{"compound": "La2Pt2NiPd7", "space_group": "C2/m", "method": "r²SCAN", "mass density [g/cm^3]": 11.31, "average nearest-neighbor distance ⟨dNN⟩ [Å]": 2.679, "a-axis lattice constant [Å]": 10.47, "lattice constant b [Å]": 8.873, "lattice parameter c [Å]": 5.273, "conventional unit cell angle β [°]": 118.1}